Simulation summary

AlGaS2Te in Pmm2, no. 25 was studied in r2SCAN0, where its theoretical E_g equals 4.12 eV. Within PBEsol, MoW3Rh8 in Cm (Imm2 order) is found to have a volume per atom of 14.0 Å³ per atom. Within r2SCAN+SOC, ordered Ta0.5Nb0.5Pd3 in P-6m2, no. 187 (+1% (11-20) biaxial strain) is found to have a theoretical E_g of 0.00 eV. Within PBEsol, Ba2PtNiSb2 in P-6m2, no. 187 is found to have a C13 of 31.87 GPa, a C33 of 75.63 GPa, a C44 of 24.89 GPa, a highest spin magnetic moment among all atomic sites of 0.160 μB, a Poisson's ratio ν_H in the Hill approximation of 0.324 and a polycrystalline longitudinal elastic wave velocity v_l of 3.508 km/s. CTe2 in Pbcn, no. 60 (+2.4% (001) biaxial strain) was studied in PBEsol+D3(BJ) (remark: doubtful: it relaxed to a cell whose proportions differ from the given one's by over 8%), where its theoretical E_g equals 0.00 eV. Within r2SCAN, ordered InSb0.5As0.5 in P-4m2, no. 115 (-0.5% strain applied along the [110] axis) is found to have an average transverse strain of 0.193 %. Within PBEsol, In3Ga4Sb4As3 in R3m, no. 160 (+1.2% (0001) biaxial strain) is found to have a strain energy of 2.530 meV atom⁻¹ and an average of the two in-plane principal stresses (tension taken as positive) of 1.222 GPa. C18H10F2N2 in P21/c, no. 14 was studied in PBEsol+D3(BJ) (remark: doubtful), where its electron effective mass m* equals 3.04 m0. Mo3NbW2Ag2 in Pmm2, no. 25 (at a pressure of 3 GPa) was studied in r2SCAN, where its volume per atom equals 16.2 Å³ per atom. Within PET-OMat-S (machine-learned potential), ordered Ta0.5Nb0.5Se4 in P422, no. 89 is found to have a volume per atom of 22.9 Å³ per atom. Within DD-RSH-CAM, β-Zn2V2O7 in C2/m, no. 12 (strained +3.6% in shear between [010] and [100]) is found to have a theoretical E_g of 5.38 eV. 2H-SnS2 in P-3m1 (+2.4% shear strain between [1-100] and [11-20]) was studied in r2SCAN+D3(BJ), where its directionally averaged hole effective mass (harmonic mean) equals 1.176 m0, its strain energy equals 2.075 meV atom⁻¹ and its σ_shear equals 1.206 GPa.